Simulation summary

With r2SCAN meta-GGA, we obtain for interstitial Ta in alpha-Si3N4 in P31c a nearest-neighbor Ta-N distance (charge state -3) of 2.09 angstrom.

With r2SCAN meta-GGA, we obtain for interstitial Ta in ScAl7N8 in Cm, #8 (an ordered alloy) (remark: this charge state isn't settled) a nearest-neighbor Ta-N distance (charge state +2) of 2.18 angstrom and a nearest-neighbor Ta-N distance (charge state +1) of 2.17 angstrom.